* ordered AlSe₀.₅S₀.₅ (Pmn2₁): PET-MAD-S 1.6 (machine-learned potential) lowest zone-center optical phonon frequency (negative if imaginary) 62.91 cm⁻¹, average κ_L at 300 K 5.254 W/(m K), directionally averaged lattice thermal conductivity at 300 K without isotope scattering 5.358 W/(m K)
* Sc₃As₂S (Immm), -3% (100) biaxial strain, out-of-plane dimension fixed: PET-MAD-S 1.6 (machine-learned potential) lowest zone-center optical phonon frequency (negative if imaginary) 107.2 cm⁻¹